Computed values

G0W0@ωB97X-D3(BJ)//ωB97X-D3(BJ) gives gaseous ICN (name: cyanogen iodide) (remark: not checked against measurements) an E_B of occupied level 5 (numbered from the HOMO, degenerate levels grouped) of 24.0 eV and an E_B of occupied level 6 (numbered from the HOMO, degenerate levels grouped) of 28.7 eV.